Calculated properties

| Formula | Symmetry | Functional | Result |
|---|---|---|---|
| Ni₄La₂GeP₃ | P4̄m2, tetragonal | r2SCAN meta-GGA | nearest neighbours (Ni–Ge) 2.35 Å; nearest neighbours (Ni–P) 2.35 Å; nearest neighbours (La–Ni) 3.09 Å |
| Li4Be3(PO4)3I | P-43n | r2SCAN meta-GGA | nearest neighbours (P–O) 1.54 Å; nearest neighbours (Be–O) 1.62 Å; nearest neighbours (Li–O) 1.97 Å; nearest neighbours (Li–I) 2.75 Å |
| Sn₂MgSc₂ | P4/mbm, tetragonal | r2SCAN meta-GGA | nearest neighbours (Sn–Sn) 2.81 Å; nearest neighbours (Mg–Sn) 2.90 Å; nearest neighbours (Sc–Sn) 2.93 Å |
| Sn₂SrCs₂Se₄ | C2/m, monoclinic | r²SCAN+rVV10 | nearest neighbours (Sn–Se) 2.62 Å; nearest neighbours (Sr–Se) 3.07 Å; nearest neighbours (Cs–Se) 3.54 Å |
| KNaGa2Br8 | R-3 | r²SCAN+rVV10 | nearest neighbours (Ga–Br) 2.33 Å; nearest neighbours (Na–Br) 2.96 Å; nearest neighbours (K–Br) 3.70 Å |
| lautarite Ca(IO3)2 | P21/c | r2SCAN meta-GGA | nearest neighbours (I–O) 1.80 Å; nearest neighbours (Ca–O) 2.35 Å |
| NaH4F5 | I41/a | r2SCAN meta-GGA | nearest neighbours (H–F) 0.97 Å; nearest neighbours (Na–F) 2.43 Å |
| InSeBr | P2₁/c, monoclinic | r²SCAN+rVV10 | nearest neighbours (In–Se) 2.62 Å; nearest neighbours (In–Br) 2.80 Å |